DFT results

Pt5SbPb (P4/mmm, tetragonal) was studied in GGA-PBE, where its density of states within about 0.2 eV of the Fermi level equals 0.682 states/eV per atom.
Within DFT-LDA, iron selenide (FeSe) (P63/mmc, hexagonal) is found to have a density of states within about 0.2 eV of the Fermi level of 1.150 states/eV per atom, a mean Fermi velocity of 2.678 10⁵ m/s, a spin polarisation near the Fermi level of -40.75 % and a largest spin moment on one atom of 1.832 μB.
Cd2HfZrO6 (P4/mmm) was studied in GGA-PBE (remark: doubtful), where its density of states within about 0.2 eV of the Fermi level equals 0.076 states/eV per atom.
Within GGA-PBE, HfVSi4 (Amm2, orthorhombic) is found to have a density of states within about 0.2 eV of the Fermi level of 0.602 states/eV per atom.